Simulation summary

Pt8GeSi3 (P2/m), +0.5% biaxial strain in the (001) plane | LDA (remark: doubtful: it includes the strain energy of another functional's geometry) | energy relative to the unstrained cell: 2.188 meV/atom
α-aluminum trihydride, -2.25% (10-10) biaxial strain | PBEsol | energy relative to the unstrained cell: 3.529 meV/atom | mean in-plane stress, positive in tension: -2.920 GPa
ordered In₀.₅Ga₀.₅As₀.₅Sb₀.₅ (R3m, #160), +1% (0001) biaxial strain | PET-OMat-S (machine-learned potential) | energy relative to the unstrained cell: 1.969 meV/atom | mean in-plane stress, positive in tension: 1.035 GPa
ordered Cd₀.₅Zn₀.₅S₀.₅Se₀.₅ (R3m, #160), (0001) biaxial strain, ε_∥ = +1%, ε_⊥ = 0 | PET-OMat-S (machine-learned potential) | energy relative to the unstrained cell: 1.806 meV/atom | mean in-plane stress, positive in tension: 1.126 GPa
zinc-blende InP (F-43m), -3% biaxial strain in the (001) plane | GFN1-xTB (tight binding) | energy relative to the unstrained cell: 12.14 meV/atom | mean in-plane stress, positive in tension: -2.471 GPa
PtSSe, 2D form, ε_biax = +1% in plane | PET-OMat-S (machine-learned potential) | energy relative to the unstrained cell: 2.164 meV/atom | mean in-plane stress, positive in tension: 0.869 N/m
hexagonal germanium(IV) oxide, ε_[11-20] = -0.75%, uniaxial | PBE | energy relative to the unstrained cell: 0.147 meV/atom | uniaxial stress, positive in tension: -0.375 GPa
dizirconium silicide (I4/mcm, #140), +3% (001) biaxial strain | PET-MAD-S 1.6 (machine-learned potential) | energy relative to the unstrained cell: 25.23 meV/atom | mean in-plane stress, positive in tension: 6.805 GPa